{"formula": "bare amorphous InGaZnO4", "case": "C atom (in C6H16NSi; bonded to 3 H and C; one of 4 alike) of reacted SiH3(NiPr2) (split into C6H16NSi (on Ga and O) and H (on Zn)), coverage 0.86 per nm²", "xc": "PBEsol ΔSCF on r2SCAN+rVV10 geometries", "remark": "not checked against measurements; one small patch, and a learned potential made the glass; other products may be lower", "core-level C 1s binding-energy shift (relative to C bonded to 3 H and C in gaseous SiH3(NiPr2)) [eV]": 0.37}